| Compound | Space group | Case | Functional | Remark | Result |
|---|---|---|---|---|---|
| InAlP2 | P-4m2 | C on In's site | r2SCAN | - | d_min(C–P), q = +1 1.99 Å; carbon displacement from the lattice site in the +1 charge state 0.01 Å; d_min(C–P), q = 0 1.86 Å; carbon displacement from the lattice site in the 0 charge state 0.59 Å; d_min(C–P), q = -1 1.83 Å; carbon displacement from the lattice site in the -1 charge state 0.84 Å |
| CH₃O on Mo(321) in the presence of preadsorbed acac (1.8 ligands/nm²) | - | 1.67 nm² cell, acac: acetylacetonate | r2SCAN+rVV10//rev-vdW-DF2 | the same calculation in rev-vdW-DF2 missed its lab check on clean surfaces; the layer has a lower arrangement that the search missed; the clean surface's cell may differ in width | shift in adsorption energy vs. the clean surface (positive if weaker) -0.02 eV |
| single silver adatom on a bare InAs(110) surface | - | - | rev-vdW-DF2 | the same calculation in r2SCAN+rVV10 missed its lab check on barriers | minimum activation energy for surface diffusion by hopping 0.145 eV; adatom migration barrier for hopping in the second most favorable direction 0.778 eV |
| non-crystalline Ga₂O₃ | - | O atom (bonded to 3 Ga; 3.42 Å from the defect) at an O vacancy with one H 2.5 Å away (charge -1; as H on metal; the missing O was bonded to 3 Ga; the metals nearest to the vacant site are Ga at 1.1 Å, Ga at 1.6 Å, Ga at 2.5 Å, Ga at 3.1 Å and Ga at 3.4 Å) | HSE06 on r2SCAN geometries | such values missed their lab check; a learned potential made the glass; metals trap two of the electrons | ¹⁷O QCC (C_Q) 6.14 MHz |
| wz-GaN:Li,Zr with 8.33% Li and 16.7% Zr as percentages of all cation sites | - | σ = 0, single SQS configuration, Ga₃₆Zr₈Li₄N₄₈ | r2SCAN+rVV10 | not checked against measurements | open-circuit longitudinal sound velocity along the c axis 6.94 km s⁻¹ |
| Fe on Pd's site in free-standing monolayer PdSe2 (pentagonal) | - | - | r2SCAN+rVV10 + spin-orbit coupling | such values missed their lab check | (0/+) thermodynamic transition level above the valence band edge -0.14 eV; donor ionization energy (0/+) 1.74 eV; charge-state transition energy E(+1/0) on the absolute vacuum scale -5.74 eV; acceptor ionization energy (-/0) 1.78 eV; (-/0) thermodynamic transition level below the conduction band edge -0.18 eV; charge-state transition energy E(0/-1) on the absolute vacuum scale -3.82 eV |
| zirconium carbide | Fm-3m, No. 225 | F interstitial migration, in its equilibrium configuration F kicks out a host C atom and occupies its site | r2SCAN+rVV10 on rescaled r2SCAN geometries | not checked against measurements; reaching this path from the most stable site may cost more | classical energy barrier to three-dimensional migration (no ZPE) 3.20 eV; energy barrier to diffusion in 3D with zero-point vibrational energy from r2SCAN 3.22 eV |
| N-decorated O vacancy near the interface of amorphous HfO₂ on amorphous SiO₂ | - | 5.5 Å into the a-HfO₂ from interface 1 | TASK | one site in one model; the same calculation in HSE06 missed its lab check | defect level (0/-1) above E_V of a-HfO₂ 1.64 eV |
| Si dangling bond (backed by two O and one Si) with added O near the interface of SiO2 on Si0.75Ge0.25(110) strained to Si | - | 1.4 Å into the a-SiO₂ from interface 1 | HISS | one site in one model; the site was built around H, so may be tight; a lower structure may be missing; the passivant also bonds to other atoms; not checked against measurements | defect passivation energy with a reservoir of O₂ molecules and a mid-gap Fermi level in Si₀.₇₅Ge₀.₂₅ (negative for an exothermic reaction) -5.18 eV; passivation reaction energy (negative if exothermic) from H2O, releasing H2 (Fermi level at mid-gap of Si0.75Ge0.25) -2.42 eV |
| the reaction CH2CH2I* → C2H4* + I* on Pt(111) | - | - | rev-vdW-DF2 | not checked against measurements | reaction energy for separately adsorbed reactants and products -1.43 eV |
| a single Zn adatom on monolayer WS2 | - | unreacted with the surface | HSE06+D3(BJ)//r2SCAN+rVV10 | the same calculation in r2SCAN+rVV10 missed its lab check | −E_ads, relative to the free atom (positive for stable adsorption) 0.39 eV |
| amorphous HfO₂ layer between (001)-oriented TiN electrodes | - | O atom (bonded to 3 Hf at 1.97 to 2.28 Å; 2.5 Å from the defect's centre; 4.2 Å into the amorphous HfO2 from the electrode's outer plane) at an O vacancy (2.2 Å into the amorphous HfO2 from the electrode's outer plane) in a stack | PBEsol ΔSCF on r2SCAN geometries | atoms' shifts narrowly missed their lab check; one small model of the interface; the stack has a lower, rebuilt form; includes a wider rearrangement of the stack; atoms move off their sites | XPS binding-energy shift of O 1s from the same atom's defect-free value 0.00 eV; initial-state term of ΔE_B(O 1s) relative to the same atom in the defect-free model 0.02 eV; screening part of the defect-induced O 1s core-level shift (same atom, with vs. without the defect) -0.02 eV |
| the product complex of the gas-phase silylation Cu(iPr-amd) + Si2Cl6 → Cu(SiCl3) + SiCl3N(C(CH3)(NCH(CH3)2))(CH(CH3)2) | - | singlet; iPr-amd: N,N'-diisopropylacetamidinate | ωB97M-V//ωB97X-D3(BJ) | not checked against measurements | H_rel (298 K, separated reactants as zero) -240.6 kJ/mol |
| Si(100)-(2×1), with one Cl on each dimer atom | - | C atom (in C6H18AlN3; bonded to 3 H and N; C-N 1.49 Å; one of 2 alike) of reacted Al(NMe2)3 (turned into C6H18AlClN3 (with Cl from the slab, on Si)), coverage 0.85 per nm² | r2SCAN on r2SCAN+rVV10 geometries | other products may be lower | ground-state QTAIM charge of C 0.25 e; QTAIM charge of C in the presence of the core hole, including the hole's charge -0.84 e; number of electrons gained by the adsorbate on core-hole formation from Bader analysis, which overestimates the charge transfer 0.16 |
| amorphous mixed oxide of indium, gallium and zinc in the atomic proportions 3:1:1 | - | Zn atom (neighbours O at 1.89, 1.95 and 1.99 Å; H at 1.76 Å; nearest metal Zn at 2.77 Å; 1.76 Å from the defect) at an O vacancy with one H 3.6 Å away (charge -1; as H on metal; the missing O was bonded to 2 In and 1 Zn; the metals nearest to the vacant site are In at 1.6 Å, In at 2.1 Å, In at 2.2 Å, Zn at 2.6 Å and Zn at 3.1 Å) | LAK on r2SCAN geometries | such values missed their lab check; a learned potential made the glass; it may ionize in a larger cell; metals trap two of the electrons, and in HSE06 such forms are almost never as stable as charge +1 | ⁶⁷Zn quadrupole coupling C_Q (eQV_zz/h) -24.3 MHz; quadrupole asymmetry parameter η 0.84 |
| Si–C bond cleavage in the SiC or SiCO cluster model SiF₃-CH₂CH₂SiH₃ by OH⁻ in aqueous solution | - | 3 added explicit waters, c(etchant) = 1 mol/L, along the associative path | ωB97M-V/C-PCM//B3LYP-D4 | this method missed its lab check; no saddle was found, so a constrained structure stands in for it | ΔG_TS1 referenced to the separate reactants (Si–O bond making and H transfer, T = 25 °C) 40.9 kJ/mol |
| reaction Rh(cod)(Cp)* → Rh(cod)* + (Cp)* on Rh(211) precovered with 7.9 O per nm² | - | 1.78 nm² cell, cod: 1,5-cyclooctadiene | optB88-vdW//rev-vdW-DF2 | the same calculation in rev-vdW-DF2 missed its lab check on clean surfaces' barriers; the surface itself rearranges; the layer rearranges into a higher form than its reference, and a lower one may exist; an adsorbate's ring lies on the surface, and has nearly left its metal; the top lies below the separated reactants or products | intrinsic activation energy of the surface step, from the adsorbed reactant -0.05 eV |
| wurtzite GaN | P63mc | Be on Ga's site next to P on N's site, in its lowest form at each charge | DD-r2SCAN | not checked against measurements | acceptor ionization energy (-/0) 1.41 eV; linear pressure coefficient of ε(0/-1) − E_VBM 6 meV/GPa; linear pressure coefficient of E_CBM − ε(0/-1) 32 meV/GPa |
| Ga-Zn-O in the amorphous phase (Ga:Zn at. ratio 5:1) | - | Zn atom (bonded to 4 O; 3.53 Å from the defect) at an O vacancy holding two H (charge 0; as two H on metals; the missing O was bonded to 3 Ga; nearest metals Ga at 1.7 Å, Ga at 1.9 Å, Ga at 2.3 Å, Ga at 3.3 Å and Ga at 3.4 Å) | HSE06 on r2SCAN geometries | such values missed their lab check; a learned potential made the glass | ⁶⁷Zn quadrupole coupling C_Q (eQV_zz/h) 14.4 MHz |
| dimolybdenum carbide | Pbcn, No. 60 | Be dissolved, chemical-potential range limited by precipitation of the pure elements or by vacancies forming spontaneously, without other compounds as competing phases | r2SCAN | this method missed its lab check | activation energy for Mo-vacancy-mediated diffusion at equilibrium under Mo-rich conditions, referenced to the most stable site 4.65 eV; equilibrium activation energy for diffusion by the Mo vacancy mechanism, relative to its most stable site (C-rich limit) 4.40 eV |
| gas-phase conversion of TaBr₄Cl to TaBr₃Cl₂ via protonolysis by HCl with release of HBr | - | - | ωB97M-V//ωB97X-D3(BJ) | this method missed its lab check on activation energies | Δ‡H at 298 K (singlet PES, referenced to separated reactants) 16.5 kJ/mol |
| MFM capacitor at V = 0 (film: Pca21 Hf₀.₅Zr₀.₅O₂ (111), both electrodes: Ru (0001)) | - | 6 cation planes thick, ordered alloy, hcp Ru strained to fit the film, abrupt single-domain model, polarization counted from cubic fluorite, with V in place of all the outermost cations and 1/2 O added for each outermost cation at its top interface, polarized toward the top interface | LDA on r2SCAN+rVV10 geometries | not checked against measurements; sensitive to spin; the film became distorted at an interface | electron barrier shift ΔΦ_e at the upper interface (nonstoichiometric minus stoichiometric) 0.63 eV |
| gas-phase dissociative electron attachment e⁻ + VH(NHMe)3 → V(NHMe)3⁻ + H | - | - | PBE0-D3(BJ)//ωB97X-D3(BJ) | not checked against measurements | 0 K thermochemical threshold energy 1.91 eV |
| C-type yttrium oxide | - | vacancy-N pair (V_Y–N_O), charge state +2, at the Y site coordinated by 6 O at 2.25–2.33 Å | r2SCAN | such values missed their lab check | O 1s XPS binding energy shift from the pristine host (initial-state approximation, one atom 2.0 Å away from the defect center) 4.61 eV; O 1s XPS binding energy shift from the pristine host (initial-state approximation, one atom 2.1 Å away from the defect center) 4.61 eV; mean initial-state O 1s binding energy shift of 2 atoms at 2.7 Å from the defect centre, relative to the pristine crystal 0.03 eV; O 1s XPS binding energy shift from the pristine host (initial-state approximation, one atom 3.3 Å away from the defect center) 0.85 eV; O 1s XPS binding energy shift from the pristine host (initial-state approximation, one atom 3.4 Å away from the defect center) -0.48 eV; O 1s XPS binding energy shift from the pristine host (initial-state approximation, one atom 3.6 Å away from the defect center) 0.75 eV |